Simulation summary

compound; space group; case; functional; remark; result
titanium mononitride (TiN); Fm-3m; ordered alloy formed by replacing 1 out of every 8 N atoms with C, neutral Ti8N7C cell of symmetry Fm-3m, in tension along [100], other stresses relaxed; DFT (PBEsol); "not checked against measurements; earlier instabilities weren't tested; the pure host has one before its peak; too small to tell from the k-mesh's error"; solute-induced relative change in the host's ideal strength in tension -0.3 %
oxidation of the Si–H bond in the silicon cluster model Si(SiH3)3–H by HO2⁻ in aqueous solution; -; 4 further explicit waters, etchant at 1 mol/L, multistep oxidation; ωB97M-V/SMD//B3LYP-D4; "this method missed its lab check; probably too high, as this functional overestimates saddles with a long O-O bond"; "gas-phase electronic contribution to the activation free energy at 25 °C -19.8 kJ mol⁻¹; continuum solvation contribution to ΔG‡ at 25 °C 69.2 kJ mol⁻¹; vibrational zero-point term in the activation Gibbs energy at T = 25 °C -1.8 kJ mol⁻¹; thermal enthalpy contribution to the Gibbs free energy of activation at 25 °C 3.8 kJ mol⁻¹; ΔG‡ − ΔH‡ at 25 °C (entropic term, −TΔS‡) 45.3 kJ mol⁻¹"